{"formula": "CHCHC* → CHC* + CH* on Ru(10-11)", "xc": "RPBE//rev-vdW-DF2", "remark": "not checked against measurements", "reaction energy (each species adsorbed separately) [eV]": -0.63}
{"formula": "reaction MoH2(Cp)* → MoH(Cp)* + H* on Si-terminated Mo3Si(110)", "xc": "rev-vdW-DF2", "remark": "this method puts whole depositions too far uphill", "reaction energy (each species adsorbed separately) [eV]": -0.06}
{"formula": "the reaction Ti(CH3CH(CH3)O)* + H* → Ti* + CH3CH(CH3)OH* on Al-terminated Al3Ti(110)", "xc": "rev-vdW-DF2", "remark": "this method puts whole depositions too far uphill", "reaction energy (each species adsorbed separately) [eV]": 1.53}
{"formula": "the reaction Cu(CH3N(CH3)CH2CH(CH2)O)(dmap)* → Cu(dmap)* + CH3N(CH3)CH2CH(CH2)O* on Al-terminated θ-CuAl2(001)", "case": "dmap: 1-dimethylamino-2-propoxide", "xc": "rev-vdW-DF2", "remark": "this method puts whole depositions too far uphill; a bond is so stretched that an adsorbate may be little more than its pieces; the surface itself rearranges", "reaction energy (each species adsorbed separately) [eV]": -1.34}